Computed values

formula & symmetry & case & functional & work function [eV] \\
\hline
Mg$_{2}$Zn(010) slab & Ibam, orthorhombic & - & r²SCAN & 3.56 \\
HfInIrRu(110) slab & F$\bar{4}$3m, cubic & - & GGA-PBEsol & 4.47 \\
Cu$_{4}$Si$_{4}$Y$_{3}$(001) slab & Pmmn, orthorhombic & - & r²SCAN & 2.87 \\
TiOs3Si2 & P-3m1 & (10-12) surface & r²SCAN & 4.81 \\